Within PBE+D3(BJ), HfSnS2Se2 (P2/m) (+3% biaxial strain in the (100) plane) is found to have an energy relative to the unstrained cell of 15.07 meV/atom and a mean in-plane stress, positive in tension of 3.343 GPa.
GaAl2BAs4 (Cm) (+2.4% uniaxial strain along [100]) was studied in SevenNet-l3i5+D3(BJ) (machine-learned potential), where its energy relative to the unstrained cell equals 2.972 meV/atom and its uniaxial stress, positive in tension equals 1.976 GPa.
TaSiC2 (P3m1) (+0.75% biaxial strain in the (0001) plane) was studied in MACE-MPA-0 (machine-learned potential), where its energy relative to the unstrained cell equals 1.436 meV/atom and its mean in-plane stress, positive in tension equals 2.463 GPa.
Within SevenNet-0 (machine-learned potential), Pt2Ni6GeSi7 (Pm) (-3% biaxial strain in the (001) plane, other dimensions held) is found to have an energy relative to the unstrained cell of 27.49 meV/atom and a mean in-plane stress, positive in tension of -12.10 GPa.
rock-salt SrO (Fm-3m) (+2% uniaxial strain along [001]) was studied in PBEsol, where its energy relative to the unstrained cell equals 3.056 meV/atom and its uniaxial stress, positive in tension equals 2.917 GPa.
Within PBEsol, LiSbTe2 (P-3m1) (-3% uniaxial strain along [0001]) is found to have an energy relative to the unstrained cell of 3.293 meV/atom and a uniaxial stress, positive in tension of -1.254 GPa.
Si3As4 (P31c) (-3.6% biaxial strain in the (0001) plane) was studied in r2SCAN (remark: doubtful), where its energy relative to the unstrained cell equals 23.76 meV/atom.
Within SevenNet-0 (machine-learned potential), W3N8 (Cmmm) (+1% biaxial strain in the (100) plane, other dimensions held) (remark: doubtful: it relaxed to a cell whose proportions differ from the given one's by over 8%) is found to have an energy relative to the unstrained cell of 4.096 meV/atom and a mean in-plane stress, positive in tension of 4.960 GPa.
Within PBE, Sc3Ga2AlN6 (P3m1) (+1.5% biaxial strain in the (0001) plane) is found to have an energy relative to the unstrained cell of 4.095 meV/atom and a mean in-plane stress, positive in tension of 3.376 GPa.
CdZn2S3 (Imm2) (+1% biaxial strain in the (100) plane, other dimensions held) was studied in Stillinger-Weber (force field), where its energy relative to the unstrained cell equals 1.977 meV/atom and its mean in-plane stress, positive in tension equals 1.448 GPa.
Within PBE, Na2TaNbO6 (R3) (-1.5% biaxial strain in the (0001) plane) is found to have an energy relative to the unstrained cell of 5.334 meV/atom and a mean in-plane stress, positive in tension of -4.337 GPa.
Mg10GeBi (C2) (+0.8% biaxial strain in the (001) plane) was studied in LDA (remark: doubtful), where its energy relative to the unstrained cell equals 0.714 meV/atom.